Computed values

1. (100) rutile WO2 surface (P42/mnm), film thickness 12.3 Å: DFT (PBE) (remark: doubtful: it includes the strain energy of another functional's geometry) surface energy γ 1.64 J/m^2
2. (010) HfWO4 surface (Pmmm), film thickness 17.1 Å: DFT (PBEsol) theoretical band gap 0.00 eV